DFT results

PBE+D3(BJ) predicts that ZrTe2 (P63/mmc) has a density of 6.503 g/cm³, a mean distance to the nearest neighbour of 2.905 Å, a lattice constant a of 3.863 Å, a lattice constant c of 13.69 Å and a shortest distance from Zr to another atom of 2.905 Å. Measurements on ZrTe2 (P-3m1) find a density of 6.38 g/cm³.
PBEsol gives PtSi (Fm-3m) (at 12 GPa) a density of 12.57 g/cm³, a mean distance to the nearest neighbour of 2.452 Å and a shortest distance from Pt to another atom of 2.452 Å. In the lab, PtSi (Pnma) at ambient pressure shows a density of 12.4 g/cm³ (300 K).
rev-vdW-DF2 gives PbSe (Cmcm) a density of 8.279 g/cm³, a mean distance to the nearest neighbour of 2.847 Å, a lattice constant a of 4.279 Å, a lattice constant b of 11.99 Å, a lattice constant c of 4.474 Å and a shortest distance from Pb to another atom of 2.847 Å. As measured, PbSe (clausthalite, Fm-3m) has a density of 8.08 g/cm³ (given as specific gravity, natural mineral).
PBE predicts that Ru2CoNi (Pmmm) has a density of 10.76 g/cm³, a mean distance to the nearest neighbour of 2.583 Å, a lattice constant a of 2.599 Å, a lattice constant b of 3.660 Å, a lattice constant c of 5.187 Å and a mean distance from the Ru site to its 14 nearest neighbours of 2.745 Å.
PBEsol gives SnZn4O5 (R3m) a density of 5.950 g/cm³, a mean distance to the nearest neighbour of 2.001 Å, a lattice constant a of 3.246 Å, a lattice constant c of 42.22 Å and a mean distance from the Sn site to its 4 nearest neighbours of 2.298 Å.
PBE gives Mg6ZnSe7 (R-3m) a density of 4.382 g/cm³, a mean distance to the nearest neighbour of 2.739 Å, a lattice constant a of 3.882 Å, a lattice constant c of 66.54 Å and a mean distance from the Se site to its 6 nearest neighbours of 2.745 Å.
PBE gives PbCd2Se3 (P-3m1) a density of 7.213 g/cm³, a mean distance to the nearest neighbour of 2.915 Å, a lattice constant a of 4.170 Å, a lattice constant c of 10.22 Å and a mean distance from the Cd site to its 6 nearest neighbours of 2.891 Å.
PBEsol gives PbRu2SnO6 (P4/mmm) a density of 8.588 g/cm³, a mean distance to the nearest neighbour of 2.119 Å, a lattice constant a of 3.922 Å, a lattice constant c of 7.843 Å and a mean distance from the Ru site to its 6 nearest neighbours of 1.961 Å.
PBEsol predicts that K2SbNbO6 (P4/mmm) has a density of 5.121 g/cm³, a mean distance to the nearest neighbour of 2.152 Å, a lattice constant a of 3.986 Å, a lattice constant c of 7.937 Å and a mean distance from the Sb site to its 6 nearest neighbours of 1.992 Å.
rev-vdW-DF2 gives W2V2SeTe7 (P3m1) a density of 8.096 g/cm³, a mean distance to the nearest neighbour of 2.687 Å, a lattice constant a of 3.522 Å, a lattice constant c of 27.52 Å and a mean distance from the V site to its 6 nearest neighbours of 2.690 Å.
rev-vdW-DF2 gives GeCdSeTe (P-6m2) a density of 5.133 g/cm³, a mean distance to the nearest neighbour of 2.701 Å, a lattice constant a of 4.703 Å, a lattice constant c of 13.23 Å and a mean distance from the Cd site to its 3 nearest neighbours of 2.758 Å.
PBEsol predicts that alpha-quartz SiO2 (P3221) has a density of 2.578 g/cm³, a mean distance to the nearest neighbour of 1.621 Å, a lattice constant a of 4.958 Å, a lattice constant c of 5.453 Å and a shortest distance from Si to another atom of 1.621 Å. As measured, it has a density of 2.65 g/cm³ (β-quartz (low-temperature form, trigonal), 293 K) and a = 4.9, c = 5.39 Å (α quartz, 298 K).